Calculated properties

formula & space group & system & method & remark & result \\
\hline
Hf$_{2}$ON$_{2}$ & I4/mmm & holes & r2SCAN + spin-orbit coupling & - & thermopower at 900 K for a doping level of 1e+18 cm⁻³ 777 μV K⁻¹; thermopower at 900 K for a doping level of 1e+19 cm⁻³ 578 μV K⁻¹; thermopower at 900 K for a doping level of 1e+20 cm⁻³ 380 μV K⁻¹; thermopower at 900 K for a doping level of 1e+21 cm⁻³ 183 μV K⁻¹ \\
wurtzite indium mononitride & P6$_{3}$mc & n-type carriers & HSE06 + spin-orbit coupling & - & thermopower at 900 K for a doping level of 1e+18 cm⁻³ -287 μV K⁻¹; thermopower at 900 K for a doping level of 1e+19 cm⁻³ -144 μV K⁻¹ \\
wurtz-stannite Ag$_{2}$CdGeS$_{4}$ & - & holes & r2SCAN + spin-orbit coupling & The undoped crystal's own electrons and holes change the coefficient by 10 μV/K or more up to 10¹⁸ per cm³ at 900 K, and the second set's often at heavier doping and lower temperature too. Those values hang on the gap, and on giving electrons and holes the same relaxation time. r2SCAN usually makes a gap too narrow. HSE06 gives these bands a gap of 1.75 eV & thermopower at 900 K for a doping level of 1e+18 cm⁻³ 679 μV K⁻¹; thermopower at 900 K for a doping level of 1e+19 cm⁻³ 527 μV K⁻¹; thermopower at 900 K for a doping level of 1e+20 cm⁻³ 332 μV K⁻¹; thermopower at 900 K for a doping level of 1e+21 cm⁻³ 154 μV K⁻¹ \\
YBiV$_{2}$O$_{8}$ & I$\bar{4}$m2 & holes & HSE06 + spin-orbit coupling & - & thermopower at 900 K for a doping level of 1e+18 cm⁻³ 727 μV K⁻¹; thermopower at 900 K for a doping level of 1e+19 cm⁻³ 529 μV K⁻¹; thermopower at 900 K for a doping level of 1e+20 cm⁻³ 332 μV K⁻¹; thermopower at 900 K for a doping level of 1e+21 cm⁻³ 146 μV K⁻¹ \\
Bi$_{3}$SbS$_{6}$ & P2$_{1}$/m & holes & HSE06 + spin-orbit coupling & - & thermopower at 900 K for a doping level of 1e+18 cm⁻³ 636 μV K⁻¹; thermopower at 900 K for a doping level of 1e+19 cm⁻³ 546 μV K⁻¹; thermopower at 900 K for a doping level of 1e+20 cm⁻³ 350 μV K⁻¹; thermopower at 900 K for a doping level of 1e+21 cm⁻³ 161 μV K⁻¹ \\
Ba2HfZrS6 & Fm-3m & electrons & HSE06 + spin-orbit coupling & - & thermopower at 900 K for a doping level of 1e+18 cm⁻³ -638 μV K⁻¹; thermopower at 900 K for a doping level of 1e+19 cm⁻³ -444 μV K⁻¹; thermopower at 900 K for a doping level of 1e+20 cm⁻³ -254 μV K⁻¹; thermopower at 900 K for a doping level of 1e+21 cm⁻³ -92 μV K⁻¹ \\
Zr$_{3}$Ni$_{2}$Pd$_{2}$Sb$_{4}$ & Pm & holes & HSE06 + spin-orbit coupling & - & thermopower at 900 K for a doping level of 1e+18 cm⁻³ -23 μV K⁻¹; thermopower at 900 K for a doping level of 1e+19 cm⁻³ -23 μV K⁻¹; thermopower at 900 K for a doping level of 1e+20 cm⁻³ -21 μV K⁻¹; thermopower at 900 K for a doping level of 1e+21 cm⁻³ -4 μV K⁻¹ \\
CsLi$_{2}$(OH)$_{3}$ & P2$_{1}$/m & holes & HSE06 + spin-orbit coupling & The holes are so heavy that they may hop rather than move in bands, which the calculation assumes & thermopower at 900 K for a doping level of 1e+18 cm⁻³ 882 μV K⁻¹; thermopower at 900 K for a doping level of 1e+19 cm⁻³ 684 μV K⁻¹; thermopower at 900 K for a doping level of 1e+20 cm⁻³ 486 μV K⁻¹; thermopower at 900 K for a doping level of 1e+21 cm⁻³ 288 μV K⁻¹ \\
marcasite-type iron diselenide & Pnnm & n-type carriers & r2SCAN + spin-orbit coupling & The undoped crystal's own electrons and holes change the coefficient by 10 μV/K or more up to 10¹⁸ per cm³ at 600 K and up to 10¹⁹ at 900 K, and the second set's often at heavier doping and lower temperature too. Those values hang on the gap, and on giving electrons and holes the same relaxation time. r2SCAN usually makes a gap too narrow & thermopower at 900 K for a doping level of 1e+18 cm⁻³ -129 μV K⁻¹; thermopower at 900 K for a doping level of 1e+19 cm⁻³ -472 μV K⁻¹; thermopower at 900 K for a doping level of 1e+20 cm⁻³ -445 μV K⁻¹; thermopower at 900 K for a doping level of 1e+21 cm⁻³ -257 μV K⁻¹ \\
Zn(N3)2 & C2 & holes & HSE06 + spin-orbit coupling & - & thermopower at 900 K for a doping level of 1e+18 cm⁻³ 785 μV K⁻¹; thermopower at 900 K for a doping level of 1e+19 cm⁻³ 587 μV K⁻¹; thermopower at 900 K for a doping level of 1e+20 cm⁻³ 390 μV K⁻¹; thermopower at 900 K for a doping level of 1e+21 cm⁻³ 205 μV K⁻¹ \\
ilmenite-type magnesium metagermanate & R$\bar{3}$ & n-type carriers & r2SCAN + spin-orbit coupling & - & thermopower at 900 K for a doping level of 1e+18 cm⁻³ -506 μV K⁻¹; thermopower at 900 K for a doping level of 1e+19 cm⁻³ -310 μV K⁻¹; thermopower at 900 K for a doping level of 1e+20 cm⁻³ -134 μV K⁻¹ \\
Ca4SiN4 & P21/c & holes & HSE06 + spin-orbit coupling & - & thermopower at 900 K for a doping level of 1e+18 cm⁻³ 790 μV K⁻¹; thermopower at 900 K for a doping level of 1e+19 cm⁻³ 592 μV K⁻¹; thermopower at 900 K for a doping level of 1e+20 cm⁻³ 393 μV K⁻¹; thermopower at 900 K for a doping level of 1e+21 cm⁻³ 197 μV K⁻¹ \\